Calculated properties

ωB97X-D3(BJ) run on gaseous MgCpBr⁻, doublet, anion of: bromo(cyclopentadienyl)magnesium finished: shortest central atom–ligand distance d(Mg–C) = 2.408 Å, longest Mg–C distance from the central atom to a ligand = 2.536 Å, Mg–Br distance = 2.517 Å, Br–Mg–Cp bond angle = 124 °
ωB97X-D3(BJ) run on gaseous Mg(EtCp)⁻, singlet, anion of: (ethylcyclopentadienyl)magnesium finished: shortest central atom–ligand distance d(Mg–C) = 2.598 Å, longest Mg–C distance from the central atom to a ligand = 2.620 Å
PBE0-D3(BJ) run on gaseous MgCp(nPr) finished: d_min(Mg-C), central atom to ligand = 2.096 Å, maximum Mg-C distance between the central atom and its ligands = 2.329 Å, q(Mg) of the central atom, IAO = 1.53 e, Bader partial charge on the Mg centre = 1.60 e
PBE0-D3(BJ) run on gaseous MgCp(NH2) finished: d_min(Mg-C), central atom to ligand = 2.309 Å, maximum Mg-C distance between the central atom and its ligands = 2.313 Å, distance from the central Mg to the ligand N atom = 1.889 Å, q(Mg) of the central atom, IAO = 1.70 e, Bader partial charge on the Mg centre = 1.70 e
ωB97X-D3(BJ) run on gaseous Mg(EtCp), name: (ethylcyclopentadienyl)magnesium finished: shortest central atom–ligand distance d(Mg–C) = 2.340 Å, longest Mg–C distance from the central atom to a ligand = 2.352 Å